DFT results

When a CaTe(100)/BAsO4(100) stack is calculated with r2SCAN+rVV10 with HSE06 band edges, the valence band offset ΔE_v (positive if lower in BAsO4) is 6.63 eV and the conduction band offset ΔE_c (positive if lower in BAsO4) is 1.91 eV.
We ran r2SCAN+rVV10 on a vertical PtSeTe/WS2 heterostructure of monolayers and found that its areal binding energy is 15.8 meV Å⁻², its interface spacing is 3.63 angstrom and its interlayer dipole step is -0.0796 eV.
When tetragonal MgIn2F4 (magnesium indium fluoride) (P42/mbc) is calculated with an estimate of the branch point (r2SCAN+rVV10), the branch-point energy E_BP above the valence-band edge is 0.35 eV.
When orthorhombic LaGaO3 (Pnma) is calculated with r2SCAN meta-GGA, the shear modulus is 89 GPa and the elastic modulus (E) is 229 GPa.
When a LiI(100)/CaAgP(10-10) junction is calculated with r2SCAN+rVV10, the W_sep is 0.704 J m-2, the shortest distance across the interface is 2.33 angstrom and the dipole potential step across the interface is 0.225 eV.
We ran a dielectric-dependent hybrid + SOC on a NaSbO3/PbTiO3 heterostructure, (001) orientation, at the in-plane lattice constant of LaAl0.5Ga0.5O3 and found that its valence band offset ΔE_v (positive if lower in PbTiO3) is -2.31 eV, its calculated band gap of NaSbO3 is 3.76 eV and its calculated band gap of PbTiO3 is 2.24 eV.
We ran HSE06 + SOC on a Zn0.4375Cd0.5625Se/MgS0.5Se0.5 heterostructure, (001) orientation, at the in-plane lattice constant of InP and found that its conduction band offset ΔE_c (positive if lower in Zn0.4375Cd0.5625Se) is 1.12 eV, its valence band offset ΔE_v (positive if lower in MgS0.5Se0.5) is 0.986 eV, its calculated band gap of Zn0.4375Cd0.5625Se is 1.68 eV and its calculated band gap of MgS0.5Se0.5 is 3.79 eV.
When BeGa2SnP4 (I-4) is calculated with r2SCAN meta-GGA, the magnetization M is 0.00 μ_B/atom.
When a HfSe2(0001)/c-BN(110) stack is calculated with r2SCAN+rVV10 with HSE06 band edges, the valence band offset ΔE_v (positive if lower in BN) is 2.32 eV and the conduction band offset ΔE_c (positive if lower in BN) is -2.47 eV.
We ran r2SCAN+rVV10 on a TaGe2(10-11)/AlN(11-20) junction and found that its shortest distance across the interface is 1.94 angstrom and its dipole potential step across the interface is 0.950 eV.
We ran r2SCAN+rVV10 on a TiAl(110)/BaSnO3(100) junction and found that its shortest distance across the interface is 1.96 angstrom and its dipole potential step across the interface is 0.560 eV.
We ran r2SCAN+rVV10 on Fd-3m Si(111) on P63mc ZnO(0001)A, fit 2 and found that its W_sep is 2.70 J m-2, its shortest distance across the interface is 1.61 angstrom and its dipole potential step across the interface is -1.13 eV.
We ran r2SCAN meta-GGA on HfTaNb2P3S (P3m1) and found that its bulk modulus is 183 GPa.
When P-3m1 SnS2(0001) on I-42d AgGaS2(110) is calculated with r2SCAN+rVV10, the W_sep is 0.204 J m-2, the shortest distance across the interface is 3.26 angstrom and the dipole potential step across the interface is 0.0266 eV.
We ran r2SCAN+rVV10 on a BaF2(110)/MgB7(001) junction, fit 3 and found that its W_sep is 0.811 J m-2, its shortest distance across the interface is 1.55 angstrom and its dipole potential step across the interface is -2.38 eV.
When a 4H-SiC channel with an a-La0.6Si0.4O1.7 dielectric is calculated with r2SCAN with hybrid band edges (remark: a learned potential made the glass; this method failed a lab check: barrier for electrons), the electron injection barrier is 1.64 eV.